| compound | space group | system | theory | remark | result |
|---|---|---|---|---|---|
| rutile titanium dioxide | - | Mn_Ti defect, charge -2, spin 5/2, about D2h symmetry, nucleus: O with 2 Ti at 1.85 to 1.88 Å and 1 Mn at 2.11 Å, 2.11 Å from the atom with the most spin, mean of 4 alike | DD-PBE0 on HSE06 geometries | - | isotropic hyperfine interaction with the oxygen-17 nucleus -6.80 MHz; anisotropic ¹⁷O hyperfine coupling constant b (A∥ = a + 2b) -0.74 MHz; oxygen-17 quadrupole coupling constant (QCC) 1.23 MHz; Voronoi atomic spin population ρ 0.038 electrons |
| adsorbate-free W(110) | - | surface W atom (bonded to 10 W, and to N and Zr of the adsorbate; 0.1 Å above the adsorbate-free surface's top heavy atom) beside intact adsorbed ZrCp(NMe2)3, at a coverage of 0.88/nm² | r²SCAN ΔSCF on r²SCAN+rVV10 geometries | its lab check passed, but had no case like this; partly dissociated, with a bond stretched by over 18% | BE(W 4f7/2) relative to the Fermi edge with single-line experimental calibration 31.15 eV; W 4f7/2 binding energy shift relative to the substrate peak -0.24 eV; initial-state contribution to the W 4f7/2 core-level shift relative to the substrate peak -0.12 eV; final-state contribution to the W 4f7/2 core-level shift relative to the substrate peak -0.12 eV |
| N2H4(ads) → NH2NH(ads) + H(ads) on Ru(10-15) with 0.6 nm⁻² of preadsorbed para-cymene | - | 1.69 nm² cell, cymene: p-cymene | rev-vdW-DF2 | this method missed its lab check on clean surfaces' barriers; the search may have missed a lower arrangement of the layer; the clean surface's cell may differ in width | transition-state energy relative to that on the clean surface, both referenced to the gas phase 0.07 eV |
| amorphous InGaZnO_x (In/Ga/Zn molar ratio 4/1/1) | - | O atom (bonded to 3 In and 1 Zn; 2.80 Å from the defect) at interstitial H (charge -1; as a hydroxyl; nearest metals Zn at 2.4 Å, In at 2.5 Å, Zn at 2.7 Å, In at 2.8 Å and In at 3.0 Å) | LAK on r²SCAN geometries | such values missed their lab check; a learned potential made the glass; it may ionize in a larger cell; metals trap two of the electrons, and in HSE06 such forms are almost never as stable as charge +1 | ¹⁷O NMR quadrupolar coupling parameter C_Q 3.49 MHz |
| rutile tin dioxide | P42/mnm | W_Sn defect, charge +1, spin 1/2, about D2h symmetry, nucleus: Sn with 6 O at 2.05 to 2.10 Å, 3.22 Å from the atom with the most spin, mean of 2 alike | HSE06 hybrid DFT | sensitive to the k-mesh; the isotropic part lacks core polarization | ¹¹⁹Sn isotropic hyperfine parameter -1237 MHz; anisotropic part (A∥ − a)/2 of the ¹¹⁹Sn hyperfine interaction -17.3 MHz |
| amorphous In-Ga-Zn oxide (In:Ga:Zn = 3:1:2) | - | Zn atom (bonded to 4 O; 3.94 Å from the defect) at an O vacancy holding two H (charge 0; as two H on metals; the missing O was bonded to 2 In, 1 Ga and 1 Zn; nearest metals In at 2.0 Å, In at 2.2 Å, Ga at 2.3 Å, Zn at 2.8 Å and Ga at 3.3 Å) | LAK on r²SCAN geometries | such values missed their lab check; a learned potential made the glass; includes a lasting rearrangement of the glass | ⁶⁷Zn quadrupole coupling C_Q (eQV_zz/h) 14.4 MHz |
| TiSi2 | Cmcm | dissolved Fe, rich limits set by the pure elements or spontaneous vacancies, ignoring other compounds | optB86b-vdW on r²SCAN geometries | the same calculation in r2SCAN missed its lab check; this route is in doubt | activation energy for Ti-vacancy-mediated diffusion at equilibrium under Ti-rich conditions, referenced to the most stable site 9.18 eV; equilibrium E_a for Ti-vacancy-assisted diffusion from the ground-state site, Si-rich 5.60 eV |
| Ir(111), with a quarter layer of O in fcc hollows (2×2) | - | C atom (bonded to H and 2 C, and to O of the surface) of intact adsorbed CpH, coverage 0.98 per nm² | r²SCAN ΔSCF on r²SCAN+rVV10 geometries | not checked against measurements; a bond of the surface opens | core-level C 1s binding-energy shift (relative to C bonded to H and 2 C in gaseous CpH, 1.35 and 1.50 Å from its heavy neighbours, after adding the adsorbate-free surface's work function) 1.03 eV; initial-state part of the C 1s shift (relative to C bonded to H and 2 C in gaseous CpH, 1.35 and 1.50 Å from its heavy neighbours, after adding the adsorbate-free surface's work function) 3.10 eV; final-state (screening) part of the C 1s shift (relative to C bonded to H and 2 C in gaseous CpH, 1.35 and 1.50 Å from its heavy neighbours, after adding the adsorbate-free surface's work function) -2.07 eV |
| gaseous Zr(SiH3)(OMe)3 | - | name: trimethoxo(silyl)zirconium | G0W0@ωB97X-D3(BJ)//ωB97X-D3(BJ) | not checked against measurements | binding energy of occupied level 1, counted from the highest, with levels of like energy grouped 8.5 eV; binding energy of occupied level 2, counted from the highest, with levels of like energy grouped 10.5 eV; binding energy of occupied level 3, counted from the highest, with levels of like energy grouped 10.9 eV; binding energy of occupied level 4, counted from the highest, with levels of like energy grouped 11.4 eV; binding energy of occupied level 5, counted from the highest, with levels of like energy grouped 11.5 eV; binding energy of occupied level 6, counted from the highest, with levels of like energy grouped 15.3 eV |
| reaction HI* + O* → OH* + I* on Al/Cu-terminated η2-CuAl(001) (axes b < c < a) | - | - | rev-vdW-DF2 | - | stretched I-H bond length in the TS geometry (bond breaking) 1.65 Å; forming H-O bond distance at the TS 2.11 Å; modulus of the imaginary harmonic frequency of the transition structure on a rigid slab 35 cm⁻¹; total net Bader charge of the adsorbed species in the TS geometry -1.61 e; zero-point vibrational energy correction to the forward reaction barrier -0.02 eV |
| near-interface H_i at the GaAs(110)/HfO2 interface | - | 0.2 Å into the GaAs from interface 2, the lower (110) face of GaAs against HfO2, bonded to 1 O at charge +1, bonded to 2 Hf at charge -1 | r2SCAN meta-GGA | one site in one model; shallow levels aren't counted; its depth differs with its charge | stable charge state at the VBM of GaAs 1 e; q (E_F at GaAs CBM) -1 e |
| Ge on Ga's site with added H near the interface of SiO2 on the polar faces of GaN | - | 3.2 Å from the SiO2/Ga-face GaN(0001) interface (interface 1), on the GaN side | HSE06 hybrid DFT | one site in one model | net spin magnetic moment in charge state +2 0.00 μ_B |
| amorphous indium-gallium oxide (1:5 In:Ga) | - | Ga atom (neighbours O at 1.85, 1.92, 1.92 and 2.04 Å; H at 1.71 Å; nearest metal Ga at 2.91 Å; 1.71 Å from the defect) at interstitial H (charge -1; as H on metal; nearest metals Ga at 1.7 Å, In at 1.8 Å, Ga at 2.3 Å, In at 2.8 Å and Ga at 3.6 Å) | r²SCAN ΔSCF | not checked against measurements; a learned potential made the glass; usually not the lowest form at this charge; without the cell's charged background, about 0.2 eV higher per unit of positive charge | Ga 2p XPS binding energy shift vs. the mean over Ga atoms in the defect-free film 0.24 eV |
| gas-phase dissociative ionization SbCl3(thf) + e⁻ → SbCl3 + C4H8O⁺ + 2 e⁻ | - | thf: tetrahydrofuran | B2GP-PLYP-D3(BJ)//ωB97X-D3(BJ) | not checked against measurements | thermochemical onset at 0 K 9.82 eV |
| Co_Si at the (011) twin boundary of MnP-type NiSi | - | most energetically favourable site, 1 impurity atom per 0.66 nm² | r2SCAN meta-GGA | - | solute-to-nearest-Ni distance for the Co solute 2.40 Å; solute-to-nearest-Si distance for the Co solute 2.47 Å; net Bader charge of the Co solute 0.24 e; magnetic moment of the Co solute (Hirshfeld) 1.88 μ_B; Voronoi volume of the Co solute 13.1 Å3 |
| a-SiO2 (4.1 OH/nm²) | - | reaction (O)2Zr(NMe2)2* + H2O → (O)2Zr(NMe2)(OH)* + HNMe2 (co-reactant's ligand exchange; following O-H* + Zr(NMe2)4 → O-Zr(NMe2)3* + HNMe2 and then O-H* + O-Zr(NMe2)3* → (O)2Zr(NMe2)2* + HNMe2; the grafted Zr is bonded to two O and one OH of the surface), 1.45 nm² supercell | transition-state theory on r²SCAN+rVV10 | this method missed its lab check on barriers; a barrierless path may exist; one patch of a glass that a learned potential made | log10(k/s⁻¹) from the adsorbed state at 100 °C 9.4; log10(k/s⁻¹) from the adsorbed state at 200 °C 10.1; log10(k/s⁻¹) from the adsorbed state at 300 °C 10.6; log10(k/s⁻¹) from the adsorbed state at 400 °C 10.9 |
| HZO | P21 | Ar_i defect, ordered phase of the alloy | r²SCAN with HSE06 band edges | the carriers may be the host's own; a lower state may be missing; a further charge may be stable | lowest thermodynamically stable charge state 0.00 e |
| Co diffusion in the fcc Rh matrix, away from grain boundaries | - | - | r2SCAN meta-GGA | this method missed its lab check | E_a (diffusion, incl. any defect formation) 3.44 eV |
| hydroxylated monoclinic HfO2 (001) facet with 7.6 μ-OH groups per nm² | - | surface Hf atom (bonded to 6 O, and to Cl of the adsorbate; 1.1 Å below the adsorbate-free surface's top heavy atom; Hf-O 1.96 to 2.26 Å, Hf-adsorbate Cl 2.83 Å) beside intact adsorbed SiCl4, at a coverage of 0.95/nm² | r²SCAN ΔSCF on r²SCAN+rVV10 geometries | its lab check passed, but had no case like this; its calibration, in a metal, may not carry over; less sure for a transition metal in a compound | Hf 4f7/2 binding energy (referenced to the vacuum level of the adsorbate-free surface, calibrated to one measured line) 21.40 eV |
| anatase TiO2 with 3 P for Ti and 1 Li for Ti in 16 formula units | - | lowest arrangement found, stress-free, space group P1, the ideal anatase cell's axes a ≤ b | r²SCAN+rVV10 | not checked against measurements | a 3.747 Å; unit-cell edge length b 3.800 Å; length of lattice vector c 9.908 Å; volume per formula unit 35.22 Å3; maximum deviation from 90° of the angles between lattice vectors 2.9 degrees |
| splitting of surface-bound Si2H6 into adsorbed SiH3SiH2 and one hydrogen adatom on the silicon-terminated (110) face of Mo3Si precovered with 17.0 oxygen atoms per square nanometer | - | surface cell area 1.35 nm² | harmonic transition-state theory on rev-vdW-DF2 | this method missed its lab check on clean surfaces' barriers; the layer has a lower arrangement that the search missed; the barrier may be too high, as the path starts above the reactants' lowest state; the surface itself rearranges; counts from the reactant's rearranged layer; the top may be too high, as its layer is in a higher form than the reactant's; the search may have missed a lower arrangement of the layer; may include a further rebuilding of the surface | log10 of the reactive sticking probability at 300 °C, assuming no blocking by the layer -36.4 |
| gallium-doped Hf0.25Zr0.75O2, monoclinic P21/c polymorph, 6.25% cation-site substitution, 1.56% of O sites vacant as compensation | - | fully relaxed Zr23Hf7Ga2O63 supercell, one special quasi-random structure | HSE06 on r²SCAN+rVV10 geometries | not checked against measurements | E − E_Pca2_1 -60.6 meV per formula unit |
| gas-phase addition WO2Cl2 + SiH3N(CH3)2 → WO(N(CH3)2)(SiH3O)Cl2 | - | - | CCSD(T)//ωB97X-D3(BJ) | not checked against measurements; its basis overbinds saddles with such heavy atoms, so the barrier is probably too low | enthalpy barrier at 298 K with respect to the free reactants on the singlet potential energy surface -17.9 kJ mol⁻¹ |
| germanium | - | Va_Ge–Bi_Ge, at the measured lattice, charge -2, spin 1/2, about Cs symmetry, nucleus: Ge with 4 Ge at 2.45 to 2.46 Å, 4.24 Å from the atom with the most spin, mean of 2 alike | HSE06 hybrid DFT | probably depends on the cell's size; sensitive to the k-mesh; the isotropic part lacks core polarization | ⁷³Ge Fermi contact hyperfine interaction -3.28 MHz; anisotropic ⁷³Ge hyperfine coupling constant b (A∥ = a + 2b) -1.12 MHz |
| Ti atom dissolved interstitially in amorphous HfAl2O5 | - | net charge +4, mean of per-cell minimum-energy sites | r2SCAN meta-GGA | a learned potential made the glass | Bader charge of Ti 2.29 e; total magnetic moment 0.0 μ_B |
| near-interfacial aluminum vacancy in the Al2O3/Al0.25Ga0.75N(0001) system | - | 4.1 Å inside Al0.25Ga0.75N from its N-polar (000-1) interface with Al2O3 (interface 2), bonded to 4 N | HSE06 hybrid DFT | one site in one model; a broken-symmetry spin state; this method missed its lab check | effective correlation energy U for defect charge q = 0 0.61 eV |
| aluminum nitride | - | Os_Al defect, charge -1, spin 1, about C3v symmetry, nucleus: Al with 4 N at 1.87 to 1.93 Å, 3.27 Å from the atom with the most spin, mean of 3 alike | PBEsol on HSE06 geometries | the isotropic part lacks core polarization | ²⁷Al isotropic hyperfine coupling constant 6.07 MHz; ²⁷Al anisotropic hyperfine constant b (A∥ = a + 2b) 0.45 MHz |
| dissociation of adsorbed Al(CH3)3 into adsorbed Al(CH3)2 and CH3 on Al-terminated RuAl(100) with 22.3 preadsorbed Ru atoms per nm² | - | surface cell area 1.07 nm² | rev-vdW-DF2 | this method missed its lab check on clean surfaces' barriers; the program warned about an electronic state; an adsorbed state may be short-lived; the surface itself rearranges; the layer rearranges into a lower form than its reference; the layer has a lower arrangement that the search missed; the layer is metastable; no saddle was found on the path | maximum energy along the proposed path relative to the separately adsorbed products 0.72 eV |
| uncovered (111) face of CoSi2 with a terminal silicon–cobalt–silicon trilayer | - | surface Co atom (bonded to 7 Si, and to Br of the adsorbate; 0.5 Å below the adsorbate-free surface's top heavy atom; one of 2 alike) beside intact adsorbed TiBr4, at a coverage of 0.91/nm² | RPBE ΔSCF on r²SCAN+rVV10 geometries | its lab check passed, but had no case like this; partly dissociated, with a bond stretched by over 18%; its calibration, in a metal, may not carry over; at best metastable, as a reacted form is lower | BE(Co 2p3/2) relative to the Fermi edge with single-line experimental calibration 778.28 eV |
| H-covered Ge(001)-2×1 | - | reaction GeH3SiH3(g) + H* → GeH3* + SiH4(g) (exchange with a surface group; the two bonds swap partners) at a surface Sn atom next to Ge, 2.56 nm² surface cell | RPBE//r²SCAN+rVV10 | not checked against measurements | energy of adsorption before reaction, with negative values for bound states 0.34 eV; reaction energy from separated reactants to separated products, best site found -0.40 eV |
| amorphous In-Ga-Zn oxide (In:Ga:Zn = 3:1:1) | - | O atom (bonded to 3 In and 1 Ga; 2.94 Å from the defect) at an O vacancy holding one H (charge -1; as H on metal; the missing O was bonded to 2 In and 2 Zn; nearest metals Zn at 1.9 Å, In at 2.2 Å, In at 2.3 Å, Zn at 2.3 Å and Zn at 3.0 Å) | r2SCAN meta-GGA | such values missed their lab check; a learned potential made the glass; it may ionize in a larger cell; metals trap two of the electrons, and in HSE06 such forms are almost never as stable as charge +1 | ¹⁷O NMR quadrupolar coupling parameter C_Q -1.24 MHz; quadrupolar asymmetry parameter η_Q 0.65 |
| amorphous gallium-zinc oxide (2:1 Ga:Zn) | - | O atom (bonded to 3 Ga; 2.47 Å from the defect) at an O vacancy with one H 2.0 Å away (charge -1; as H on metal; the missing O was bonded to 2 Ga and 2 Zn; the metals nearest to the vacant site are Ga at 1.5 Å, Zn at 1.6 Å, Ga at 2.0 Å, Zn at 2.7 Å and Zn at 2.8 Å) | HSE06 on r²SCAN geometries | such values missed their lab check; a learned potential made the glass; metals trap two of the electrons | ¹⁷O NMR quadrupolar coupling parameter C_Q 5.28 MHz |